We ran WC on Sn incorporated on the Hf sublattice (SnHf) in rock-salt HfN [Fm-3m] (25% Sn-doped) (remark: doubtful) and found that its density of states N(E) averaged over approximately E<sub>F</sub> ± 0.4 eV is 0.346 states/eV per atom.
We ran DFT (r2SCAN) on La1 Mg2 [I4<sub>1</sub>/amd] and found that its density of states N(E) averaged over approximately E<sub>F</sub> ± 0.4 eV is 0.877 states/eV per atom.
We ran DFT-PBEsol on Se incorporated on the Sb sublattice (SeSb) in Ag4 Sb2 Sr1 [R-3m] (1 out of 8) and found that its density of states N(E) averaged over approximately E<sub>F</sub> ± 0.4 eV is 0.210 states/eV per atom.
When C2 Ge1 Si3 [I-4m2] is calculated with DFT-PBEsol, the density of states N(E) averaged over approximately E<sub>F</sub> ± 0.4 eV is 0.206 states/eV per atom.
When Hf substituting for Al in Al2PBi [R-3m] (under -1.2% of biaxial strain in the (0001) plane, 5.56% Hf) is calculated with DFT-PBEsol, the density of states N(E) averaged over approximately E<sub>F</sub> ± 0.4 eV is 0.420 states/eV per atom.
When a neutral W-on-Zr antisite defect (WZr) (site 2 of 3) in C5 Ti1 W1 Zr3 [R3m] (30-atom supercell) is calculated with r²SCAN+SOC (remark: doubtful: the cells may differ in a second way, such as a distortion that only some of them made, so their differences needn't come from the stated change), the density of states N(E) averaged over approximately E<sub>F</sub> ± 0.4 eV is 0.221 states/eV per atom.
We ran DFT-PBEsol on Co1 Mo1 Ti1 [Ima2] and found that its density of states N(E) averaged over approximately E<sub>F</sub> ± 0.4 eV is 1.071 states/eV per atom.
We ran DFT-PBEsol on Ru incorporated on the Co sublattice (RuCo) (6-fold site) in Co7 Ge6 Ti4 [Im-3m] (7.14% Ru-doped) (remark: doubtful: the average over energy may be far from the value at the Fermi level itself, and can even change the other way) and found that its density of states N(E) averaged over approximately E<sub>F</sub> ± 0.4 eV is 0.551 states/eV per atom.
When In incorporated on the Ag sublattice (InAg) (site 8 of 9) in Ag13 Mg3 [P4mm] (1 out of 26) is calculated with DFT-PBEsol, the density of states N(E) averaged over approximately E<sub>F</sub> ± 0.4 eV is 0.248 states/eV per atom.
When Sn incorporated on the As sublattice (SnAs) in rock-salt LaAs [Fm-3m] (25% Sn-doped) is calculated with TPSS (remark: doubtful), the density of states N(E) averaged over approximately E<sub>F</sub> ± 0.4 eV is 0.432 states/eV per atom.
When Sb substituting for Nb in NbWSe4 [P-6m2] (1 in 4) is calculated with GFN1-xTB (tight binding), the density of states N(E) averaged over approximately E<sub>F</sub> ± 0.4 eV is 0.454 states/eV per atom.
We ran optB86b-vdW on a neutral Co vacancy (site 2 of 3) in Co7Al9 [Pm-3m] (32-atom cell) and found that its density of states N(E) averaged over approximately E<sub>F</sub> ± 0.4 eV is 0.542 states/eV per atom, its near-E<sub>F</sub> spin polarization is 4.18 %, its net spin magnetization integrated over the cell is 1.325 μB and its maximum site-projected spin moment is 0.220 μB.
We ran DFT-PBEsol on Co at a substitutional site (CoRu) in Ru [Fm-3m] (1 out of 27) and found that its density of states N(E) averaged over approximately E<sub>F</sub> ± 0.4 eV is 1.033 states/eV per atom.
When Ba1 Ir2 P2 [I4/mmm] is calculated with DFT (r2SCAN), the density of states N(E) averaged over approximately E<sub>F</sub> ± 0.4 eV is 0.433 states/eV per atom.
We ran DFT-PBE on Sc substituting for Ti in Ti [Fm-3m] (1 in 27) and found that its density of states N(E) averaged over approximately E<sub>F</sub> ± 0.4 eV is 1.693 states/eV per atom.
We ran DFT-PBE on Hf substituting for Zr (next to 6 C) in Zr2CN [P4/mmm] (8.33% Hf) and found that its density of states N(E) averaged over approximately E<sub>F</sub> ± 0.4 eV is 0.252 states/eV per atom.
We ran DFT-PBEsol on Ca1 Mg3 [Fm-3m] and found that its density of states N(E) averaged over approximately E<sub>F</sub> ± 0.4 eV is 0.534 states/eV per atom.
We ran DFT-PBE on F2 Nb1 S1 [P4/mmm] and found that its density of states N(E) averaged over approximately E<sub>F</sub> ± 0.4 eV is 0.493 states/eV per atom.
When GeGa2Sb2Te7 [P3m1] is calculated with rVV10, the density of states N(E) averaged over approximately E<sub>F</sub> ± 0.4 eV is 0.436 states/eV per atom.
We ran DFT-PBEsol on Pt incorporated on the Pd sublattice (PtPd) in Pd1 Ti2 Zn1 [P4/mmm] (-1% (001) epitaxial strain, dopant fraction 1/8) and found that its density of states N(E) averaged over approximately E<sub>F</sub> ± 0.4 eV is 1.062 states/eV per atom.
When Cr3Si-type Nb<sub>3</sub>Al is calculated with DFT-PBE (remark: doubtful: the average over energy may be far from the value at the Fermi level itself, and can even change the other way), the density of states N(E) averaged over approximately E<sub>F</sub> ± 0.4 eV is 1.305 states/eV per atom.
When Ge incorporated on the Ga sublattice (GeGa) in Ga1 Hf2 Sb3 [P-4m2] (1 out of 4) is calculated with DFT (r2SCAN), the density of states N(E) averaged over approximately E<sub>F</sub> ± 0.4 eV is 0.339 states/eV per atom.
We ran DFT-PBEsol on the (010) face of 1T'-TaTe<sub>2</sub> (3.6 Å thick) (remark: doubtful) and found that its density of states N(E) averaged over approximately E<sub>F</sub> ± 0.4 eV is 0.696 states/eV per atom.
When Cl substituting for S in Cd2SSe [P4/nmm] (1 in 8) is calculated with DFT (LDA), the density of states N(E) averaged over approximately E<sub>F</sub> ± 0.4 eV is 0.077 states/eV per atom.